First-principles data

K2ReCl2F4 in P-1 was studied in r2SCAN+rVV10, where its site magnetic moment (max.) equals 1.40 μ_B, its saturation magnetisation μ_0M_s equals 0.00 T and its energy advantage of parallel spin alignment over the best alternative arrangement equals -1 meV per magnetic atom.

Ta2MoFe6 in P63mc was studied in DFT (r2SCAN), where its G equals 111 GPa and its Young modulus equals 278 GPa.

Within r2SCANh, Na2Ba2Ag2Pb3Bi2Te7 in P3m1 is found to have a ΔE_f of -0.80 eV per atom.

CoN in F-43m was studied in DFT (r2SCAN), where its G equals 56 GPa and its Young modulus equals 152 GPa.